Calculated properties

According to r2SCAN+rVV10, ZnSe (110)/CuInS2 (110) (remark: this method missed its lab check) has a CBO (film − the substrate) of 0.74 eV.
According to r2SCAN with HSE06 band edges, the interface between Ni3Ge and β-Ga2O3 (100) (remark: this method failed its lab check) has a Schottky barrier height for electrons of 0.62 eV and a Schottky barrier height for holes of 3.56 eV.